Relaxed structures from a DFT study of Ge on Si's site at the C core of the basal 90° Shockley partial in SiC (P63mc)

They can include metastable forms and reference structures, such as a clean host or a free molecule. Learned potentials proposed many of the starting structures, and made any amorphous part.

The defect in the dipole's cell (C448GeSi447), relaxed in r2SCAN:
896
Lattice="19.5527 -20.1928 -1.5565 17.7566 20.1928 1.5522 0 0 12.3107" pbc="T T T"
Si 8.974 -2.387 -0.186
C 8.89 -5.505 -0.064
C 17.578 -17.965 -0.014
Si 19.369 -17.342 -0.009
C 19.454 -15.449 -0.011
Si 15.939 -14.795 -0.012
Si 21.243 -14.824 -0.012
C 15.97 -12.905 -0.012
C 21.283 -12.921 -0.013
Si 14.206 -12.276 -0.012
Si 19.512 -12.288 -0.012
Si 24.852 -12.309 -0.02
C 14.205 -10.402 -0.013
C 19.521 -10.396 -0.012
C 24.865 -10.398 -0.015
Si 12.429 -9.791 -0.014
Si 17.742 -9.766 -0.011
Si 23.083 -9.755 -0.012
Si 28.433 -9.759 -0.016
C 12.412 -7.918 -0.019
C 17.721 -7.873 -0.011
C 23.076 -7.845 -0.01
C 28.442 -7.83 -0.009
Si 8.883 -7.355 -0.036
Si 14.171 -7.284 -0.012
Si 19.49 -7.241 -0.01
Si 24.858 -7.198 -0.009
Si 30.235 -7.205 -0.017
C 14.13 -5.407 -0.009
C 19.436 -5.351 -0.008
C 24.829 -5.286 -0.003
C 30.261 -5.288 -0.021
Si 10.644 -4.888 -0.02
Si 5.408 -4.814 -0.021
Si 15.875 -4.75 -0.007
Si 21.201 -4.707 -0.009
Si 32.082 -4.689 -0.012
Si 26.619 -4.618 0.031
C 10.653 -3.056 -0.01
C 5.489 -2.929 -0.018
C 15.775 -2.86 0.001
C 21.086 -2.811 -0.011
C 32.164 -2.784 -0.017
Si 13.991 -2.258 0.004
Si 3.788 -2.24 0.011
Si 19.266 -2.199 -0.006
Si 24.642 -2.116 0.012
Si 30.375 -2.108 -0.029
C 13.79 -0.372 0.029
C 19.057 -0.313 -0.003
C 36.011 -0.304 -0.006
C 26.564 -2.684 0.091
C 4.051 -0.347 0.071
Si 5.927 0.241 0.123
Si 12 0.217 0.081
Si 27.17 0.537 0.371
Si 9.406 0.203 1.201
C 8.071 -3.029 1.362
Si 25.079 0.534 1.403
C 8.969 2.095 1.41
C 20.229 -17.98 1.533
Si 22.037 -17.362 1.537
C 22.118 -15.466 1.529
C 16.806 -15.433 1.526
Si 23.919 -14.851 1.522
Si 18.584 -14.808 1.527
C 13.326 -12.883 1.528
C 18.623 -12.912 1.526
C 23.953 -12.939 1.521
Si 16.856 -12.282 1.526
Si 22.178 -12.295 1.525
C 11.549 -10.412 1.526
C 16.86 -10.398 1.526
C 22.191 -10.394 1.526
C 27.54 -10.408 1.522
Si 9.773 -9.809 1.523
Si 15.084 -9.777 1.526
Si 20.408 -9.762 1.528
Si 25.76 -9.754 1.524
C 9.765 -7.944 1.511
C 15.063 -7.894 1.525
C 20.391 -7.862 1.529
C 25.762 -7.831 1.529
Si 11.529 -7.327 1.525
Si 16.824 -7.257 1.528
Si 22.167 -7.226 1.529
Si 27.549 -7.187 1.534
C 6.257 -5.458 1.515
C 11.509 -5.465 1.528
C 16.773 -5.372 1.531
C 22.119 -5.331 1.531
C 27.557 -5.267 1.546
Si 8.029 -4.879 1.456
Si 13.242 -4.789 1.529
Si 18.527 -4.727 1.531
Si 23.892 -4.676 1.533
Si 29.385 -4.655 1.532
C 2.888 -2.872 1.541
C 13.168 -2.899 1.541
C 18.413 -2.834 1.534
C 23.775 -2.782 1.535
C 29.455 -2.759 1.533
Si 6.372 -2.36 1.525
Si 11.395 -2.316 1.527
Si 16.611 -2.218 1.541
Si 21.939 -2.175 1.532
Si 33.117 -2.173 1.527
C 21.693 -0.293 1.53
C 33.36 -0.281 1.5
Si 19.894 0.327 1.54
Si 35.161 0.336 1.524
Si 29.926 0.394 1.524
C 19.726 2.22 1.541
Si 5.175 2.796 1.546
Si 10.756 2.755 1.529
Si 16.16 2.821 1.548
Si 21.47 2.864 1.539
Si 31.858 2.894 1.543
C 5.247 4.697 1.536
C 10.688 4.66 1.53
C 16.07 4.712 1.542
C 21.397 4.749 1.545
C 31.921 4.779 1.543
Si 7.055 5.309 1.508
Si 12.47 5.316 1.539
Si 17.839 5.355 1.542
Si 28.426 5.457 1.548
C 7.076 7.231 1.527
C 12.444 7.228 1.54
C 17.799 7.25 1.543
C 23.119 7.282 1.547
C 28.426 7.321 1.542
Si 10.655 7.859 1.539
Si 16.014 7.87 1.543
Si 21.342 7.886 1.544
Si 26.651 7.915 1.548
C 10.659 9.776 1.542
C 16.007 9.765 1.543
C 21.329 9.764 1.542
C 26.644 9.775 1.538
Si 14.23 10.403 1.544
Si 19.558 10.395 1.543
Si 24.867 10.382 1.539
C 24.866 12.249 1.535
C 14.252 12.31 1.546
C 19.572 12.286 1.544
Si 16.041 12.93 1.546
Si 21.347 12.897 1.541
C 16.096 14.824 1.549
C 21.389 14.779 1.543
Si 17.892 15.449 1.549
Si 27.661 -2.093 1.607
C 11.154 -0.429 1.596
C 1.343 -0.318 1.551
C 16.395 -0.333 1.558
Si 3.149 0.302 1.568
Si 14.575 0.283 1.584
C 3.348 2.194 1.552
C 14.393 2.177 1.555
C 30.083 2.288 1.558
C 24.911 2.386 1.551
Si 26.663 2.99 1.602
C 26.665 4.846 1.573
Si 23.147 5.403 1.551
C 18.005 17.345 1.555
Si 16.256 17.994 1.552
C 28.156 -0.24 1.737
C 6.744 -0.524 1.757
C 8.277 -0.529 2.47
Si 8.808 -2.36 2.905
Si 8.882 -7.342 3.045
C 8.878 -5.482 3.019
Si 10.617 -4.835 3.049
Si 24.683 -2.12 3.044
C 24.41 -0.238 3.001
C 30.82 -0.249 3.014
Si 22.554 0.359 3.049
Si 7.941 2.719 2.972
C 7.954 4.642 3.026
C 17.573 -17.965 3.065
Si 19.364 -17.341 3.069
C 19.451 -15.448 3.066
Si 15.949 -14.782 3.066
Si 21.24 -14.822 3.065
C 15.977 -12.898 3.066
C 21.281 -12.92 3.064
Si 14.208 -12.278 3.068
Si 19.51 -12.288 3.066
Si 24.855 -12.311 3.058
C 14.207 -10.405 3.066
C 19.52 -10.396 3.066
C 24.867 -10.399 3.063
Si 12.432 -9.796 3.064
Si 17.741 -9.767 3.066
Si 23.084 -9.756 3.065
Si 28.433 -9.759 3.064
C 12.418 -7.928 3.059
C 17.72 -7.875 3.067
C 23.076 -7.845 3.067
C 28.442 -7.83 3.073
Si 14.173 -7.285 3.063
Si 19.489 -7.242 3.068
Si 24.859 -7.199 3.068
Si 30.235 -7.205 3.075
C 14.133 -5.408 3.064
C 19.435 -5.353 3.07
C 24.832 -5.289 3.069
C 30.263 -5.288 3.084
Si 5.409 -4.819 3.064
Si 15.874 -4.748 3.07
Si 21.199 -4.709 3.07
Si 32.088 -4.697 3.074
Si 26.622 -4.62 3.075
C 5.495 -2.942 3.072
C 10.574 -2.942 3.057
C 15.771 -2.854 3.078
C 21.08 -2.816 3.07
C 32.183 -2.802 3.078
C 26.572 -2.688 3.078
Si 3.784 -2.249 3.08
Si 13.98 -2.249 3.085
Si 19.264 -2.2 3.074
Si 30.413 -2.112 3.069
C 3.971 -0.351 3.109
C 13.701 -0.367 3.14
C 19.047 -0.316 3.072
C 36 -0.302 3.075
Si 5.765 0.239 3.145
Si 0.503 0.321 3.093
Si 17.249 0.31 3.086
Si 32.563 0.36 3.051
C 6.067 2.131 3.067
C 11.663 2.118 3.093
C 17.075 2.203 3.083
C 22.355 2.246 3.081
C 32.71 2.255 3.076
C 27.527 2.376 3.148
Si 13.456 2.781 3.091
Si 18.828 2.843 3.079
Si 24.071 2.929 3.101
Si 34.484 2.87 3.076
Si 29.277 2.998 3.093
C 13.378 4.68 3.08
C 18.742 4.73 3.08
C 24.031 4.8 3.1
C 29.3 4.85 3.082
Si 9.759 5.279 3.065
Si 15.158 5.334 3.082
Si 20.501 5.373 3.082
Si 25.783 5.444 3.107
Si 31.07 5.436 3.081
C 9.758 7.209 3.075
C 15.122 7.238 3.081
C 20.464 7.262 3.082
C 25.77 7.31 3.09
Si 7.978 7.864 3.069
Si 13.333 7.861 3.081
Si 18.684 7.878 3.081
Si 23.994 7.903 3.085
Si 29.31 7.918 3.082
C 13.332 9.768 3.083
C 18.672 9.765 3.082
C 23.983 9.769 3.079
Si 11.554 10.421 3.081
Si 16.899 10.399 3.082
Si 22.211 10.389 3.08
C 11.569 12.345 3.085
C 16.919 12.297 3.084
C 22.217 12.269 3.08
Si 18.7 12.917 3.084
Si 23.99 12.867 3.073
Si 13.367 12.952 3.084
C 18.753 14.807 3.086
C 13.412 14.852 3.085
Si 20.539 15.426 3.084
Si 15.222 15.467 3.087
C 15.328 17.365 3.088
Si 18.911 17.978 3.094
Si 11.82 0.216 3.188
Si 27.876 0.564 3.443
Si 8.339 0.212 4.293
C 8.057 -3.009 4.495
Si 29.97 0.54 4.472
C 8.795 2.08 4.503
C 20.228 -17.979 4.606
Si 22.034 -17.359 4.609
C 22.118 -15.464 4.603
C 16.804 -15.435 4.605
Si 18.583 -14.81 4.606
Si 23.918 -14.849 4.596
C 13.323 -12.89 4.606
C 18.623 -12.913 4.605
C 23.952 -12.938 4.596
Si 16.856 -12.281 4.606
Si 22.178 -12.295 4.602
C 11.55 -10.412 4.603
C 16.86 -10.398 4.606
C 22.191 -10.394 4.604
C 27.539 -10.409 4.599
Si 9.773 -9.81 4.598
Si 15.084 -9.775 4.604
Si 20.409 -9.761 4.605
Si 25.76 -9.753 4.603
C 9.766 -7.947 4.583
C 15.062 -7.892 4.604
C 20.393 -7.86 4.606
C 25.761 -7.83 4.607
Si 11.528 -7.325 4.589
Si 16.824 -7.257 4.606
Si 22.17 -7.223 4.607
Si 27.544 -7.178 4.612
C 6.257 -5.464 4.597
C 11.508 -5.461 4.582
C 16.772 -5.372 4.609
C 22.125 -5.325 4.608
C 27.535 -5.243 4.625
Si 8.02 -4.87 4.556
Si 13.248 -4.8 4.603
Si 18.526 -4.727 4.609
Si 23.903 -4.669 4.606
Si 29.339 -4.604 4.609
C 2.891 -2.866 4.621
C 13.182 -2.92 4.613
C 18.412 -2.834 4.612
C 23.809 -2.766 4.598
C 29.337 -2.63 4.605
Si 11.415 -2.368 4.626
Si 6.376 -2.3 4.608
Si 16.612 -2.218 4.617
Si 21.95 -2.173 4.602
Si 33.128 -2.174 4.608
C 1.359 -0.318 4.64
C 16.407 -0.332 4.623
C 21.694 -0.294 4.579
C 33.361 -0.282 4.606
Si 14.597 0.285 4.64
Si 19.893 0.327 4.601
Si 35.159 0.337 4.617
Si 25.119 0.386 4.6
C 3.366 2.188 4.634
C 14.401 2.179 4.623
C 19.723 2.219 4.616
C 24.958 2.284 4.632
C 30.141 2.39 4.621
Si 10.684 2.683 4.6
Si 5.2 2.782 4.627
Si 16.164 2.824 4.621
Si 21.464 2.864 4.617
Si 31.891 2.936 4.617
C 10.655 4.619 4.61
C 5.255 4.687 4.615
C 16.073 4.713 4.619
C 21.394 4.75 4.621
C 26.663 4.833 4.649
C 31.941 4.808 4.618
Si 7.063 5.295 4.588
Si 12.453 5.295 4.616
Si 17.842 5.356 4.62
Si 23.141 5.416 4.627
Si 28.426 5.446 4.631
C 7.08 7.222 4.604
C 12.436 7.216 4.617
C 17.8 7.251 4.62
C 23.115 7.29 4.624
C 28.426 7.315 4.623
Si 10.653 7.855 4.614
Si 16.014 7.87 4.62
Si 21.34 7.889 4.621
Si 26.651 7.913 4.626
C 10.658 9.774 4.618
C 16.008 9.765 4.62
C 21.327 9.766 4.62
C 26.644 9.773 4.616
Si 14.23 10.405 4.62
Si 19.557 10.396 4.621
Si 24.869 10.383 4.617
C 14.252 12.312 4.622
C 19.571 12.286 4.622
C 24.867 12.253 4.612
Si 16.041 12.93 4.623
Si 21.346 12.897 4.62
C 16.096 14.825 4.625
C 21.388 14.778 4.621
Si 17.892 15.45 4.626
C 18.003 17.349 4.632
Si 16.253 17.994 4.629
Si 27.38 -2.064 4.673
C 6.593 -0.404 4.687
Si 3.179 0.297 4.666
Si 26.669 2.972 4.675
C 11.024 -0.538 4.835
C 26.894 -0.233 4.799
C 9.482 -0.557 5.513
Si 8.974 -2.389 5.97
C 17.578 -17.965 6.141
Si 19.369 -17.342 6.146
C 19.454 -15.449 6.144
Si 15.939 -14.796 6.144
Si 21.243 -14.824 6.143
C 15.97 -12.905 6.144
C 21.283 -12.921 6.142
Si 14.206 -12.276 6.143
Si 19.512 -12.288 6.143
Si 24.852 -12.309 6.135
C 14.205 -10.402 6.142
C 19.521 -10.396 6.144
C 24.865 -10.398 6.141
Si 12.429 -9.792 6.141
Si 17.742 -9.766 6.144
Si 23.083 -9.755 6.143
Si 28.433 -9.759 6.139
C 12.412 -7.918 6.136
C 17.721 -7.873 6.145
C 23.076 -7.845 6.145
C 28.442 -7.83 6.146
Si 8.883 -7.356 6.12
Si 14.171 -7.284 6.143
Si 19.49 -7.241 6.146
Si 24.858 -7.198 6.146
Si 30.235 -7.205 6.138
C 8.889 -5.507 6.092
C 14.13 -5.407 6.146
C 19.436 -5.351 6.147
C 30.261 -5.288 6.134
Si 10.644 -4.89 6.135
Si 5.408 -4.814 6.134
Si 15.874 -4.75 6.148
Si 21.201 -4.707 6.146
Si 32.082 -4.689 6.143
C 10.652 -3.06 6.145
C 5.49 -2.928 6.136
C 21.086 -2.811 6.144
C 32.164 -2.784 6.138
Si 19.266 -2.199 6.149
Si 30.375 -2.108 6.126
C 24.233 -0.262 6.103
C 36.011 -0.304 6.149
C 30.642 -0.216 6.079
Si 22.49 0.35 6.129
Si 32.496 0.371 6.124
C 11.69 2.119 6.136
Si 7.952 2.722 6.09
C 7.957 4.645 6.125
Si 9.759 5.283 6.144
Si 7.978 7.864 6.146
C 24.829 -5.286 6.152
Si 26.619 -4.618 6.186
C 15.774 -2.858 6.156
C 26.564 -2.684 6.247
Si 13.989 -2.256 6.158
Si 3.789 -2.239 6.165
Si 24.642 -2.116 6.167
C 13.786 -0.368 6.182
C 4.054 -0.346 6.226
C 19.057 -0.313 6.152
Si 11.991 0.225 6.224
Si 0.498 0.322 6.166
Si 17.244 0.31 6.165
C 6.097 2.14 6.183
C 17.072 2.203 6.161
C 22.347 2.245 6.152
C 32.698 2.256 6.155
C 27.515 2.353 6.227
Si 13.468 2.793 6.152
Si 18.828 2.84 6.158
Si 24.066 2.933 6.154
Si 29.268 2.946 6.175
Si 34.48 2.867 6.158
C 13.383 4.687 6.155
C 18.742 4.728 6.159
C 24.028 4.802 6.159
C 29.293 4.819 6.168
Si 15.161 5.338 6.156
Si 20.502 5.372 6.16
Si 25.783 5.442 6.181
Si 31.063 5.424 6.159
C 9.759 7.211 6.151
C 15.124 7.24 6.158
C 20.464 7.261 6.16
C 25.769 7.309 6.167
Si 13.335 7.86 6.155
Si 18.684 7.877 6.16
Si 23.994 7.902 6.163
Si 29.31 7.919 6.159
C 13.334 9.766 6.157
C 18.672 9.764 6.16
C 23.984 9.768 6.157
Si 11.556 10.416 6.158
Si 16.899 10.399 6.16
Si 22.211 10.389 6.158
C 11.575 12.333 6.162
C 16.919 12.297 6.161
C 22.217 12.268 6.157
Si 13.37 12.949 6.163
Si 18.7 12.918 6.161
Si 23.991 12.864 6.152
C 13.418 14.848 6.167
C 18.753 14.808 6.163
Si 20.539 15.429 6.163
Si 15.225 15.466 6.165
C 15.335 17.364 6.169
Si 18.913 17.979 6.174
Si 5.931 0.242 6.277
Si 27.17 0.537 6.526
Si 9.405 0.201 7.358
C 8.071 -3.031 7.517
Si 8.029 -4.88 7.612
Si 25.079 0.534 7.559
C 8.967 2.094 7.57
C 20.23 -17.981 7.688
Si 22.037 -17.363 7.69
C 22.119 -15.466 7.684
C 16.806 -15.433 7.682
Si 23.919 -14.851 7.676
Si 18.584 -14.808 7.682
C 13.326 -12.883 7.683
C 18.623 -12.912 7.682
C 23.953 -12.939 7.676
Si 16.856 -12.282 7.681
Si 22.178 -12.295 7.68
C 11.549 -10.412 7.681
C 16.86 -10.398 7.682
C 22.191 -10.394 7.682
C 27.539 -10.405 7.677
Si 9.773 -9.809 7.679
Si 15.084 -9.777 7.682
Si 20.408 -9.762 7.683
Si 25.76 -9.753 7.68
C 9.765 -7.944 7.666
C 15.063 -7.894 7.681
C 20.391 -7.862 7.684
C 25.762 -7.831 7.684
Si 11.529 -7.327 7.681
Si 16.824 -7.257 7.684
Si 22.167 -7.226 7.684
Si 27.549 -7.187 7.689
C 6.256 -5.458 7.67
C 11.509 -5.466 7.684
C 16.773 -5.372 7.686
C 22.119 -5.331 7.686
C 27.557 -5.267 7.702
Si 13.242 -4.789 7.684
Si 18.527 -4.727 7.686
Si 23.892 -4.676 7.688
Si 29.385 -4.655 7.687
C 2.888 -2.872 7.696
C 13.168 -2.899 7.696
C 18.413 -2.834 7.689
C 23.775 -2.782 7.691
C 29.455 -2.759 7.688
Si 6.372 -2.361 7.681
Si 11.395 -2.316 7.679
Si 16.611 -2.218 7.696
Si 21.939 -2.175 7.688
Si 33.117 -2.173 7.682
C 11.155 -0.43 7.743
C 1.343 -0.318 7.705
C 16.394 -0.333 7.712
C 21.693 -0.293 7.685
C 33.36 -0.281 7.655
Si 3.149 0.302 7.721
Si 14.574 0.283 7.736
Si 19.894 0.327 7.695
Si 35.161 0.336 7.679
Si 29.926 0.394 7.679
C 3.348 2.194 7.704
C 14.392 2.177 7.701
C 19.726 2.22 7.697
C 30.083 2.288 7.713
C 24.911 2.386 7.707
Si 5.174 2.796 7.696
Si 10.756 2.754 7.66
Si 16.159 2.821 7.698
Si 21.47 2.864 7.695
Si 31.858 2.893 7.699
C 5.247 4.698 7.69
C 10.688 4.659 7.686
C 16.07 4.712 7.697
C 21.397 4.749 7.7
C 26.665 4.846 7.729
C 31.921 4.779 7.698
Si 7.055 5.309 7.663
Si 12.47 5.316 7.694
Si 17.839 5.355 7.697
Si 23.147 5.403 7.706
Si 28.426 5.457 7.703
C 7.076 7.231 7.681
C 12.444 7.228 7.696
C 17.799 7.25 7.698
C 23.119 7.282 7.702
C 28.426 7.321 7.698
Si 10.655 7.859 7.691
Si 16.014 7.87 7.697
Si 21.342 7.886 7.699
Si 26.651 7.914 7.703
C 10.659 9.776 7.696
C 16.007 9.765 7.698
C 21.329 9.764 7.697
C 26.644 9.775 7.693
Si 14.23 10.403 7.698
Si 19.558 10.395 7.698
Si 24.867 10.382 7.695
C 24.866 12.249 7.69
C 14.252 12.31 7.701
C 19.572 12.286 7.699
Si 16.041 12.93 7.701
Si 21.347 12.897 7.697
C 16.096 14.824 7.704
C 21.389 14.779 7.698
Si 17.892 15.449 7.704
C 18.005 17.346 7.71
Si 16.256 17.994 7.707
Si 27.661 -2.093 7.763
Si 26.663 2.99 7.757
C 6.743 -0.525 7.913
C 28.156 -0.24 7.893
C 8.275 -0.531 8.627
Si 8.807 -2.361 9.06
Si 7.921 2.718 9.119
C 17.574 -17.965 9.221
Si 19.365 -17.341 9.224
C 19.452 -15.448 9.222
Si 15.949 -14.782 9.222
Si 21.24 -14.823 9.221
C 15.977 -12.898 9.222
C 21.282 -12.92 9.219
Si 14.208 -12.278 9.223
Si 19.511 -12.288 9.221
Si 24.855 -12.311 9.213
C 14.207 -10.405 9.222
C 19.52 -10.396 9.222
C 24.866 -10.398 9.219
Si 12.432 -9.796 9.219
Si 17.741 -9.767 9.222
Si 23.084 -9.756 9.221
Si 28.432 -9.758 9.219
C 12.418 -7.928 9.214
C 17.72 -7.875 9.223
C 23.076 -7.845 9.223
C 28.442 -7.829 9.229
Si 8.883 -7.342 9.2
Si 14.173 -7.285 9.218
Si 19.489 -7.242 9.223
Si 24.858 -7.199 9.223
Si 30.235 -7.205 9.23
C 8.878 -5.481 9.175
C 14.133 -5.408 9.219
C 19.435 -5.353 9.226
C 24.832 -5.289 9.224
C 30.263 -5.288 9.239
Si 5.409 -4.82 9.219
Si 10.618 -4.833 9.205
Si 15.875 -4.748 9.225
Si 21.199 -4.709 9.225
Si 32.088 -4.697 9.229
Si 26.622 -4.62 9.231
C 5.494 -2.943 9.227
C 10.575 -2.938 9.212
C 15.772 -2.856 9.232
C 21.08 -2.816 9.226
C 32.183 -2.802 9.233
C 26.572 -2.688 9.234
Si 13.982 -2.252 9.24
Si 3.783 -2.25 9.235
Si 19.264 -2.2 9.229
Si 24.683 -2.12 9.199
Si 30.413 -2.112 9.225
C 19.047 -0.316 9.228
C 36 -0.302 9.23
C 24.41 -0.238 9.156
C 30.82 -0.249 9.17
Si 0.503 0.321 9.248
Si 17.248 0.31 9.24
Si 22.554 0.359 9.204
Si 32.563 0.36 9.207
C 6.054 2.13 9.217
C 11.695 2.099 9.192
C 17.073 2.203 9.237
C 22.355 2.246 9.236
C 32.71 2.255 9.231
Si 13.465 2.782 9.238
Si 18.827 2.843 9.234
Si 34.485 2.87 9.231
Si 29.277 2.998 9.248
C 7.953 4.643 9.181
C 13.378 4.682 9.236
C 18.742 4.73 9.236
C 29.3 4.85 9.238
Si 9.756 5.294 9.214
Si 15.159 5.335 9.237
Si 20.501 5.373 9.237
Si 31.07 5.436 9.237
C 9.756 7.218 9.226
C 15.123 7.239 9.236
C 20.463 7.262 9.237
C 25.77 7.31 9.246
Si 7.976 7.868 9.223
Si 13.335 7.864 9.236
Si 18.684 7.878 9.236
Si 23.994 7.903 9.241
Si 29.31 7.918 9.237
C 13.333 9.77 9.237
C 18.672 9.765 9.237
C 23.983 9.769 9.235
Si 11.554 10.421 9.236
Si 16.899 10.399 9.237
Si 22.211 10.389 9.236
C 11.569 12.345 9.24
C 16.919 12.297 9.239
C 22.217 12.269 9.235
Si 18.7 12.917 9.239
Si 23.99 12.866 9.228
Si 13.367 12.952 9.239
C 18.753 14.807 9.241
C 13.412 14.852 9.24
Si 20.539 15.426 9.239
Si 15.222 15.467 9.242
C 15.328 17.365 9.243
Si 18.911 17.978 9.249
C 3.969 -0.351 9.264
C 13.705 -0.371 9.293
Si 5.76 0.238 9.299
Si 11.831 0.209 9.332
C 27.527 2.376 9.304
Si 24.071 2.929 9.256
C 24.031 4.8 9.256
Si 25.783 5.444 9.262
Si 27.876 0.564 9.599
Si 8.324 0.201 10.449
Si 29.97 0.54 10.627
C 9.766 -7.946 10.739
Si 11.528 -7.324 10.744
C 11.508 -5.46 10.737
Si 8.02 -4.869 10.711
C 8.056 -3.008 10.651
C 21.694 -0.294 10.735
C 8.718 2.062 10.659
Si 7.062 5.295 10.743
C 20.228 -17.979 10.762
Si 22.034 -17.359 10.766
C 22.118 -15.464 10.758
C 16.804 -15.435 10.761
Si 18.583 -14.81 10.762
Si 23.918 -14.849 10.752
C 13.323 -12.89 10.762
C 18.623 -12.913 10.761
C 23.953 -12.938 10.752
Si 16.857 -12.281 10.761
Si 22.178 -12.295 10.757
C 11.55 -10.411 10.758
C 16.86 -10.398 10.762
C 22.191 -10.394 10.759
C 27.538 -10.406 10.755
Si 9.773 -9.81 10.753
Si 15.084 -9.775 10.76
Si 20.409 -9.761 10.76
Si 25.76 -9.752 10.758
C 15.062 -7.892 10.759
C 20.393 -7.86 10.762
C 25.76 -7.829 10.763
Si 16.824 -7.257 10.761
Si 22.17 -7.223 10.762
Si 27.544 -7.178 10.768
C 6.257 -5.464 10.752
C 16.772 -5.372 10.764
C 22.125 -5.325 10.763
C 27.534 -5.243 10.78
Si 13.248 -4.8 10.758
Si 18.526 -4.727 10.765
Si 23.903 -4.669 10.762
Si 29.339 -4.604 10.764
C 2.89 -2.867 10.776
C 13.183 -2.919 10.768
C 18.412 -2.835 10.768
C 23.809 -2.766 10.754
C 29.337 -2.63 10.76
Si 11.416 -2.364 10.781
Si 6.372 -2.303 10.764
Si 16.612 -2.219 10.772
Si 21.95 -2.173 10.758
Si 33.128 -2.174 10.764
Si 27.38 -2.064 10.829
C 6.583 -0.41 10.843
C 1.358 -0.318 10.796
C 16.407 -0.332 10.779
C 33.361 -0.282 10.762
Si 3.177 0.297 10.822
Si 14.597 0.284 10.796
Si 19.893 0.327 10.757
Si 35.159 0.337 10.772
Si 25.119 0.386 10.755
C 3.363 2.188 10.789
C 14.4 2.178 10.778
C 19.721 2.219 10.771
C 24.958 2.284 10.788
C 30.141 2.39 10.776
Ge 10.669 2.679 10.76
Si 5.196 2.782 10.782
Si 16.164 2.823 10.776
Si 21.463 2.864 10.772
Si 31.891 2.936 10.772
Si 26.669 2.972 10.831
C 5.254 4.687 10.77
C 10.655 4.687 10.765
C 16.073 4.714 10.775
C 21.394 4.75 10.776
C 26.663 4.833 10.804
C 31.941 4.808 10.774
Si 12.458 5.31 10.771
Si 17.842 5.356 10.775
Si 23.141 5.416 10.782
Si 28.426 5.447 10.786
C 7.08 7.224 10.759
C 12.44 7.225 10.773
C 17.8 7.251 10.775
C 23.115 7.29 10.779
C 28.426 7.315 10.778
Si 10.652 7.859 10.77
Si 16.015 7.871 10.775
Si 21.34 7.889 10.777
Si 26.651 7.913 10.781
C 10.658 9.776 10.773
C 16.007 9.766 10.776
C 21.327 9.766 10.775
C 26.644 9.773 10.771
Si 14.23 10.406 10.776
Si 19.557 10.396 10.776
Si 24.869 10.383 10.772
C 14.251 12.313 10.778
C 19.571 12.286 10.777
C 24.867 12.253 10.767
Si 16.041 12.93 10.778
Si 21.346 12.896 10.775
C 16.096 14.825 10.78
C 21.388 14.777 10.776
Si 17.892 15.45 10.781
C 18.004 17.349 10.787
Si 16.253 17.994 10.784
C 11.03 -0.53 10.991
C 26.894 -0.233 10.954
C 9.483 -0.553 11.665
C 30.642 -0.216 12.234
C 24.233 -0.262 12.259
Si 0.498 0.322 12.322
Si 17.243 0.31 12.321
Si 22.49 0.35 12.284
Si 32.496 0.371 12.279
C 6.086 2.139 12.343
C 17.07 2.203 12.318
C 22.346 2.245 12.307
C 32.698 2.256 12.31
Si 7.933 2.721 12.253
Si 13.48 2.794 12.316
Si 18.827 2.84 12.314
Si 24.066 2.933 12.31
Si 29.268 2.946 12.331
Si 34.481 2.867 12.313
C 7.957 4.646 12.281
C 13.383 4.689 12.31
C 18.742 4.728 12.314
C 24.028 4.802 12.314
C 29.293 4.819 12.324
Si 9.756 5.297 12.305
Si 15.162 5.339 12.312
Si 20.502 5.372 12.315
Si 25.783 5.442 12.336
Si 31.063 5.424 12.315
C 9.756 7.221 12.311
C 15.125 7.241 12.313
C 20.464 7.261 12.316
C 25.769 7.309 12.322
Si 7.976 7.868 12.302
Si 13.336 7.863 12.311
Si 18.684 7.878 12.315
Si 23.994 7.902 12.318
Si 29.31 7.919 12.315
C 13.335 9.768 12.314
C 18.672 9.764 12.315
C 23.984 9.769 12.312
Si 11.556 10.416 12.314
Si 16.899 10.399 12.315
Si 22.211 10.389 12.313
C 11.575 12.333 12.318
C 16.918 12.298 12.317
C 22.217 12.268 12.313
Si 13.37 12.949 12.319
Si 18.7 12.918 12.316
Si 23.991 12.864 12.308
C 13.418 14.848 12.322
C 18.753 14.808 12.319
Si 20.539 15.429 12.318
Si 15.225 15.466 12.321
C 15.335 17.364 12.324
Si 18.912 17.979 12.329
C 11.725 2.102 12.352
C 27.515 2.353 12.382
